DFT results

Compound, Symmetry, System, Method, Remark, Result
Ta3MoS6Se2, "Imm2, no. 44", "neutral N interstitial (N_i), 24-site supercell, all Δμ = 0 relative to the elemental phases", SOGGA, doubtful: it includes the strain energy of another functional's geometry, E_f 1.0 eV
TaPt2S2Se4, "Cm, no. 8", "two-dimensional crystal, 1 layer thick", HSE06+D3(BJ), -, calculated electronic band gap 0.0 eV
Ti3Pt2Zn, "Pmma, no. 51", "Zr at the Ti position (Zr_Ti) (next to 4 Pt, 4 Ti and 4 Zn), site fraction 1/12", PBEsol, -, a 13.54 Å; b lattice parameter 2.819 Å; c lattice constant 4.760 Å; average bond length at the dopant site (12 nearest neighbors) 2.800 Å; relative variation of the volume per atom 1.636 %
TaMo5, "P-3m1, no. 164", "(10-10)-oriented surface, 11.6 Å thick", HSEsol+SOC, -, calculated electronic band gap 0.0 eV
Ir3InB, "Pm-3m, no. 221", "neutral B vacancy (V_B), 40-site supercell, all Δμ = 0 relative to the elemental phases", PBEsol, -, E_f 0.2 eV
Ta3Nb3W2C4, "P3m1, no. 156", "Zr at the Ta position (Zr_Ta) (site 2 of 3), site fraction 1/12", r2SCAN, -, substitutional energy 0.0 eV
Y6BiP2Te3, "P-1, no. 2", "Zr at the Y position (Zr_Y) (next to 1 Bi, 2 P and 3 Te), site fraction 1/18", r2SCAN, -, substitutional energy 1.5 eV
Sb4Se3, R-3m, "Te substituting for Se (site 3 of 3), 16.7% Te", HSE06+D3(BJ), -, average DOS within approximately ±0.4 eV of the Fermi level 0.071 states/eV per atom
Sn2Ge7Si7, "Pm, no. 6", "Pb at the Sn position (Pb_Sn) (next to 3 Ge and 1 Si), site fraction 1/4", r2SCAN, -, a 6.952 Å; b lattice parameter 3.996 Å; c lattice constant 13.25 Å; average bond length at the dopant site (4 nearest neighbors) 2.628 Å; relative variation of the volume per atom 0.512 %
Cd5S2Se3, "R3m, no. 160", "(11-20)-oriented surface, 8.5 Å thick", HSE06, -, "calculated direct gap E_g,dir 2.361 eV"
Pd2InGa, "P4/mmm, no. 123", -, PBEsol, -, lowest ω_opt(Γ) (< 0 if imaginary) 78.84 1/cm
RbK2I3, "Immm, no. 71", -, HSE06, -, calculated widest DOS gap near the Fermi level E_F 4.843 eV; calculated energy of the lowest unoccupied state relative to the highest occupied state 4.843 eV
IrRhNi2, "I-4m2, no. 119", -, HSE06, -, average DOS within approximately ±0.4 eV of the Fermi level 0.776 states/eV per atom
Sc6PtCu5, "Cmmm, no. 65", "(0 1 0)-oriented surface, 13.6 Å thick", HSE06, doubtful: it includes the strain energy of another functional's geometry, surface energy 1.4 J m⁻²
Ba2ZnNAs, P21/m, "(010) surface, 8.3 Å film", r2SCAN, -, surface energy 0.8 J m⁻²
Ti6GaC, "R-3, no. 148", "(11-20)-oriented surface, 7.7 Å thick", HSE06, doubtful: it includes the strain energy of another functional's geometry, surface energy 2.2 J m⁻²
Mg2Hg2Pb3GeAs8, "C2, no. 5", -, r²SCAN0, doubtful: it includes the strain energy of another functional's geometry, mixing energy relative to MgHgPb2As4 and MgHgGe2As4 in the I-4 structure 10.67 meV per atom
CaMg2S3, P-3m1, "(11-20) surface, 9.4 Å film", N12, -, ionization potential (IP) 4.5 eV
Pb2Bi2S3Po2, "P-3m1, no. 164", "Sb at the Po position (Sb_Po), site fraction 1/8", HSE06, -, calculated widest DOS gap near the Fermi level E_F 0.528 eV; calculated energy of the lowest unoccupied state relative to the highest occupied state 0.000 eV
BaSr5O6, C2/m, "(010) surface, 5.5 Å film", HSE06, -, mean NN distance 2.527 Å; extent of the slab's atomic coordinates along the surface normal 3.486 Å; shortest nearest-neighbor distance 2.500 Å
YCu2BiO2Se2, "P4mm, no. 99", "Br at the Se position (Br_Se) (site 1 of 2), site fraction 1/8", r²SCAN+D3(BJ), "doubtful: the cell, or its vacuum, may be too small for this result", substitutional energy 0.9 eV
Ge8Se2TeS5, "Cm, no. 8", -, PBEsol, doubtful: the gap is so narrow that the bands may be inverted, hole eff. mass (directional harmonic avg.) 0.221 m0
Ti2NbCo2Al3, "Pmm2, no. 25", "neutral Nb-on-Al antisite defect (Nb_Al) (next to 4 Al, 2 Nb and 6 Ti), 32-site supercell, all Δμ = 0 relative to the elemental phases", r²SCAN+rVV10, doubtful: it includes the strain energy of another functional's geometry, E_f 0.6 eV
TaRu5Si4, -, "(101) film, about 9 Å thick (on the ordered crystal's own axes), with Co for the outermost Ru", HSE06, -, net magnetization 0.1 μ_B/atom